crystal & symmetry & case & functional & remark & result \\
\hline
Rh2Si & Pnma & substitutional chlorine on the rhodium site, Rh 4c site with nearest-neighbor Si at 2.47 Å & PBEsol + defect scattering theory & not checked against measurements & direction-averaged residual resistivity per atomic percent in the dilute limit 59.1 μΩ cm per at.% \\
elemental silicon & - & oxygen on a lattice site, charge q = 0, off-site relaxation of O, quasi-interstitial beside the vacant site & GGA-PBEsol & from a small supercell, whose images affect the defect strongly & on-site spring constant k_min of oxygen in the most compliant direction 2.1 eV/Å²; O self-force constant in the principal direction of intermediate stiffness 4.2 eV/Å²; maximum principal value of the onsite force-constant tensor Φ_ii of the oxygen atom 31.9 eV/Å² \\